Calculated properties

Within DFT-PBEsol, a neutral Te vacancy defect (Vac_Te) (site 1 of 2) in In5Te6 (C2/m) (supercell of 33 atoms) is found to have a density of states within about 0.4 eV of the Fermi level of 0.341 states/eV per atom.
ordered Hf1.5Zr0.5N (C2/m) was studied in DFT-PBEsol, where its density of states within about 0.4 eV of the Fermi level equals 0.699 states/eV per atom.
Within DFT-r2SCAN, BaLa3Ag4 (P4/mmm) is found to have a density of states within about 0.4 eV of the Fermi level of 0.890 states/eV per atom.
Zr incorporated on the Ti sublattice (Zr_Ti) (next to 3 Se and 3 Te) in Ti2Pd3Te8Se2 (P3m1) (1 out of 6) was studied in DFT (LDA), where its density of states within about 0.4 eV of the Fermi level equals 0.594 states/eV per atom.
CoGa2 (Fm-3m) was studied in BEEF-vdW, where its density of states within about 0.4 eV of the Fermi level equals 0.656 states/eV per atom.
P incorporated on the S sublattice (P_S) (site 4 of 5) in Hf2TaS5Te (P3m1) (1 out of 20) was studied in DFT-r2SCAN, where its density of states within about 0.4 eV of the Fermi level equals 0.358 states/eV per atom.
Within DFT-r2SCAN, IrCo6Ni (P-6m2) is found to have a density of states within about 0.4 eV of the Fermi level of 0.782 states/eV per atom, a spin polarisation near the Fermi level of -55.64 % and a largest spin moment on one atom of 1.931 μB.
BaPt4In (F-43m) was studied in rev-vdW-DF2 (remark: doubtful), where its density of states within about 0.4 eV of the Fermi level equals 0.381 states/eV per atom.
Neutral Nb on the Mo site (Nb_Mo) (site 2 of 4) in NbMo15 (Pm-3m) (supercell of 32 atoms) was studied in DFT-PBEsol, where its density of states within about 0.4 eV of the Fermi level equals 0.572 states/eV per atom.
Mg incorporated on the Zn sublattice (Mg_Zn) (12-fold site) in YPd4Zn8 (C2/m) (1 out of 16) was studied in DFT-PBEsol, where its density of states within about 0.4 eV of the Fermi level equals 0.439 states/eV per atom.
Within DFT-r2SCAN, Au incorporated on the Rh sublattice (Au_Rh) in Rh3Co (P6_3/mmc) (1 out of 18) (remark: doubtful: two programs disagree under PBEsol) is found to have a density of states within about 0.4 eV of the Fermi level of 0.964 states/eV per atom, a net spin moment of the cell of 23.3 μB and a largest spin moment on one atom of 2.264 μB.
Within DFT-r2SCAN, Sc4Ag2LiMg (Amm2) is found to have a density of states within about 0.4 eV of the Fermi level of 0.933 states/eV per atom.